{"formula": "Bi2InSbTe6", "sg": "Pm", "xc": "LDA", "remark": "doubtful: it includes the strain energy of another functional's geometry", "formation enthalpy [eV/atom]": -0.18}
{"formula": "fcc Co", "case": "(111) surface plane, 10.0 Å thick film", "xc": "LDA", "mean density of states in a window of roughly ±0.2 eV centred on EF [states/eV per atom]": 1.180, "spin polarization around the Fermi energy [%]": -71.23, "maximum local spin moment [μB]": 1.684}
{"formula": "Ag₃As", "sg": "P6₃/mmc", "case": "neutral arsenic self-interstitial, simulation box of 24 atoms", "xc": "r²SCAN", "mean density of states in a window of roughly ±0.4 eV centred on EF [states/eV per atom]": 0.294}
{"formula": "MgCdSn2O6", "sg": "R3", "xc": "PBEsol", "incompressibility [GPa]": 145}
{"formula": "α-CsCl", "sg": "Pm3̄m", "case": "selenium atom occupying a chlorine lattice site, 1/16 substitution", "xc": "SevenNet-l3i5 (machine-learned potential)", "substitutional energy [eV]": 2.87}
{"formula": "Hg₅ZnSe₃Te₃", "sg": "Cm", "xc": "SevenNet-l3i5 (machine-learned potential)", "volume per atom [Å^3/atom]": 32.6}
{"formula": "ZnBi", "sg": "Pbca", "case": "(001) surface plane, 4.1 Å thick film", "xc": "r²SCAN", "electron affinity [eV]": 3.39}
{"formula": "TaNb2C3", "sg": "P-3m1", "case": "(10-10) surface, 8.2 Å film", "xc": "PBE", "E_vac − EF [eV]": 4.08}
{"formula": "SnGe", "sg": "P3m1", "xc": "PBEsol", "formation enthalpy [eV/atom]": 0.08}
{"formula": "ordered Zr₀.₇₅Ti₀.₂₅O₂", "sg": "Fmm2", "case": "nitrogen atom occupying an oxygen lattice site (3-fold site), 1/16 substitution", "xc": "PBE", "remark": "doubtful: it relaxed to a cell whose proportions differ from the given one's by over 8%", "substitutional energy [eV]": 5.02}
{"formula": "CrAl3O6", "sg": "R3", "case": "neutral Al vacancy (site 1 of 3), 40-atom cell", "xc": "PBE", "average outward displacement of the defect's nearest neighbors [Å]": 0.172, "maximum host-atom displacement [Å]": 0.229}
{"formula": "wurtzite MgTe", "sg": "P63mc", "case": "neutral Li interstitial, 36-atom cell, Te-rich", "xc": "PBE", "formation energy [eV]": 0.78}